DFT results

Fm-3m SrTe(100) on F-43m NdPdBi(100) was studied in r2SCAN+rVV10 with HSE06 band edges (remark: 4f levels left out), where its band offset VBM(SrTe) − VBM(NdPdBi) equals -2.02 eV and its band offset CBM(SrTe) − CBM(NdPdBi) equals -0.0329 eV.
Within r2SCAN+rVV10 with HSE06 band edges, a film of P6₃/mmc BN(0001) on P3₁21 GaPO₄(0001) is found to have a band offset VBM(BN) − VBM(GaPO₄) of 2.42 eV and a band offset CBM(BN) − CBM(GaPO₄) of 1.22 eV.
Within r2SCAN+rVV10 with HSE06 band edges, a film of R3̄c Ga₂O₃(0001) on Fm3̄m Rb₂Se(111) is found to have a band offset VBM(Ga₂O₃) − VBM(Rb₂Se) of -1.37 eV and a band offset CBM(Ga₂O₃) − CBM(Rb₂Se) of 0.631 eV.
Within r2SCAN+rVV10 with HSE06 band edges, a film of Fd3̄m ZnGa₂O₄(111) on P6₃/mmc K₃Sb(101̄0), coincidence cell 2 is found to have a band offset VBM(ZnGa₂O₄) − VBM(K₃Sb) of -3.49 eV and a band offset CBM(ZnGa₂O₄) − CBM(K₃Sb) of 0.0649 eV.
a film of Pca2₁ HfO₂(110) on Ia3̄ Dy₂O₃(110) was studied in r2SCAN+rVV10 with HSE06 band edges (remark: 4f levels left out), where its band offset VBM(HfO₂) − VBM(Dy₂O₃) equals 0.0125 eV and its band offset CBM(HfO₂) − CBM(Dy₂O₃) equals 0.561 eV.
a film of Pnma BaI₂(001) on P6₃/mmc MoSe₂(0001) was studied in r2SCAN+rVV10 with HSE06 band edges, where its band offset VBM(BaI₂) − VBM(MoSe₂) equals -0.287 eV and its band offset CBM(BaI₂) − CBM(MoSe₂) equals 2.21 eV.
Within r2SCAN+rVV10 with HSE06 band edges, a film of I4₁/a BaWO₄(001) on Fd3̄m ZnAl₂O₄(100) is found to have a band offset VBM(BaWO₄) − VBM(ZnAl₂O₄) of -0.680 eV and a band offset CBM(BaWO₄) − CBM(ZnAl₂O₄) of -0.503 eV.
a film of P4/nmm SrTiN₂(001) on Fm3̄m CaS(100) was studied in r2SCAN+rVV10 with HSE06 band edges, where its band offset VBM(SrTiN₂) − VBM(CaS) equals 0.109 eV and its band offset CBM(SrTiN₂) − CBM(CaS) equals -1.37 eV.
a film of P4₂/nmc ZrO₂(001) on R3̄m CdCN₂(011̄2), coincidence cell 2 was studied in r2SCAN+rVV10 with HSE06 band edges, where its band offset VBM(ZrO₂) − VBM(CdCN₂) equals -2.12 eV and its band offset CBM(ZrO₂) − CBM(CdCN₂) equals -0.0286 eV.
Within r2SCAN+rVV10 with HSE06 band edges, a film of Pn3̄m SiC₂N₄(110) on P4̄m2 Si₃Ge(112) [diamond structure (110)] is found to have a band offset VBM(SiC₂N₄) − VBM(Si₃Ge) of -1.96 eV and a band offset CBM(SiC₂N₄) − CBM(Si₃Ge) of 2.78 eV.
Within r2SCAN+rVV10 with HSE06 band edges, a film of F4̄3m ZnSe(110) on P4mm PbTiO₃(100) is found to have a band offset VBM(ZnSe) − VBM(PbTiO₃) of 0.467 eV and a band offset CBM(ZnSe) − CBM(PbTiO₃) of -0.0485 eV.
Within r2SCAN+rVV10 with HSE06 band edges, C2/m Al2O3(100) on Cmcm KCuO2(010) is found to have a band offset VBM(Al₂O₃) − VBM(KCuO₂) of -3.04 eV and a band offset CBM(Al₂O₃) − CBM(KCuO₂) of 0.651 eV.
Within r2SCAN+rVV10 with HSE06 band edges, Fm-3m NaF(100) on Fm-3m HfO2(111) is found to have a band offset VBM(NaF) − VBM(HfO₂) of -2.39 eV and a band offset CBM(NaF) − CBM(HfO₂) of 1.02 eV.
Within r2SCAN+rVV10 with HSE06 band edges, a film of Fm3̄m GeTe(110) on Pnma LaYO₃(100) is found to have a band offset VBM(GeTe) − VBM(LaYO₃) of 3.74 eV and a band offset CBM(GeTe) − CBM(LaYO₃) of -2.33 eV.
Within r2SCAN+rVV10 with HSE06 band edges, a film of P4̄m2 AlInP₂(112) [zincblende (110)] on I4̄ BAsO₄(100) is found to have a band offset VBM(AlInP₂) − VBM(BAsO₄) of 4.44 eV and a band offset CBM(AlInP₂) − CBM(BAsO₄) of -0.115 eV.
a film of R3̄m BaGeF₆(011̄2) on Pbcn MgNb₂O₆(110), coincidence cell 2 was studied in r2SCAN+rVV10 with HSE06 band edges, where its band offset VBM(BaGeF₆) − VBM(MgNb₂O₆) equals -2.35 eV and its band offset CBM(BaGeF₆) − CBM(MgNb₂O₆) equals 1.02 eV.
a film of F4̄3m ZnSe(110) on Fm3̄m Mg₂Ge(111) was studied in r2SCAN+rVV10 with HSE06 band edges, where its band offset VBM(ZnSe) − VBM(Mg₂Ge) equals -1.27 eV and its band offset CBM(ZnSe) − CBM(Mg₂Ge) equals 0.653 eV.
Within r2SCAN+rVV10 with HSE06 band edges, a film of R3̄c IrF₃(0001) on P3₁21 AlPO₄(0001) is found to have a band offset VBM(IrF₃) − VBM(AlPO₄) of 2.35 eV and a band offset CBM(IrF₃) − CBM(AlPO₄) of -2.26 eV.
Within r2SCAN+rVV10 with HSE06 band edges, a film of F4̄3m LiZnN(100) on Fd3̄m Gd₂Ti₂O₇(100) (remark: 4f levels left out) is found to have a band offset VBM(LiZnN) − VBM(Gd₂Ti₂O₇) of 3.09 eV and a band offset CBM(LiZnN) − CBM(Gd₂Ti₂O₇) of 0.494 eV.
R-3m Ba2NF(0001) on P63/mmc InSe(0001) was studied in r2SCAN+rVV10 with HSE06 band edges, where its band offset VBM(Ba₂NF) − VBM(InSe) equals 0.905 eV and its band offset CBM(Ba₂NF) − CBM(InSe) equals 1.62 eV.
a film of R3̄m RbNdSe₂(101̄4) on R3̄c Al₂O₃(112̄3) was studied in r2SCAN+rVV10 with HSE06 band edges (remark: 4f levels left out), where its band offset VBM(RbNdSe₂) − VBM(Al₂O₃) equals 2.32 eV and its band offset CBM(RbNdSe₂) − CBM(Al₂O₃) equals -3.37 eV.
a film of Fm3̄m Ar(100) on Pca2₁ ZrO₂(100) was studied in r2SCAN+rVV10 with HSE06 band edges, where its band offset VBM(Ar) − VBM(ZrO₂) equals -2.83 eV and its band offset CBM(Ar) − CBM(ZrO₂) equals 2.08 eV.
a film of F4̄3m InSb(110) on Pbcn AlTaO₄(010) was studied in r2SCAN+rVV10 with HSE06 band edges, where its band offset VBM(InSb) − VBM(AlTaO₄) equals 2.96 eV and its band offset CBM(InSb) − CBM(AlTaO₄) equals -1.94 eV.
C2/c SrGa4O7(110) on Fd-3m Si(100) was studied in r2SCAN+rVV10 with HSE06 band edges, where its band offset VBM(SrGa₄O₇) − VBM(Si) equals -3.48 eV and its band offset CBM(SrGa₄O₇) − CBM(Si) equals -0.224 eV.
Pnma BaSi2O5(100) on Fd-3m Si(100), fit 2 was studied in r2SCAN+rVV10 with HSE06 band edges, where its band offset VBM(BaSi₂O₅) − VBM(Si) equals -4.54 eV and its band offset CBM(BaSi₂O₅) − CBM(Si) equals 1.02 eV.
a film of P4₂/mmc PtS(101) on Pm3̄m CsPbF₃(100) was studied in r2SCAN+rVV10 with HSE06 band edges, where its band offset VBM(PtS) − VBM(CsPbF₃) equals 0.704 eV and its band offset CBM(PtS) − CBM(CsPbF₃) equals -0.491 eV.
a film of I4/mmm Ca₂ZnN₂(001) on Pm3̄m Ca₃BiN(100) was studied in r2SCAN+rVV10 with HSE06 band edges, where its band offset VBM(Ca₂ZnN₂) − VBM(Ca₃BiN) equals -0.834 eV and its band offset CBM(Ca₂ZnN₂) − CBM(Ca₃BiN) equals 0.0567 eV.
a film of Pnma GdAlO₃(001) on F4̄3m InAs(110) was studied in r2SCAN+rVV10 with HSE06 band edges (remark: 4f levels left out), where its band offset VBM(GdAlO₃) − VBM(InAs) equals -3.20 eV and its band offset CBM(GdAlO₃) − CBM(InAs) equals 3.35 eV.
R-3m NaScO2(10-14) on Fd-3m Si(110) was studied in r2SCAN+rVV10 with HSE06 band edges, where its band offset VBM(NaScO₂) − VBM(Si) equals -3.35 eV and its band offset CBM(NaScO₂) − CBM(Si) equals 1.32 eV.
Within r2SCAN+rVV10 with HSE06 band edges, a film of P2₁/c As₂Se₃(010) on Pm3̄m Sr₃BiN(110) is found to have a band offset VBM(As₂Se₃) − VBM(Sr₃BiN) of -1.49 eV and a band offset CBM(As₂Se₃) − CBM(Sr₃BiN) of -0.251 eV.
Within r2SCAN+rVV10 with HSE06 band edges, a film of Fdd2 Ag₂O₃(010) on R3̄m CdCN₂(011̄2) is found to have a band offset VBM(Ag₂O₃) − VBM(CdCN₂) of -1.14 eV and a band offset CBM(Ag₂O₃) − CBM(CdCN₂) of -3.04 eV.
Within r2SCAN+rVV10 with HSE06 band edges, a film of Fm3̄m CaF₂(110) on C2/c Y₂SiO₅(201̄) is found to have a band offset VBM(CaF₂) − VBM(Y₂SiO₅) of -2.88 eV and a band offset CBM(CaF₂) − CBM(Y₂SiO₅) of 0.0516 eV.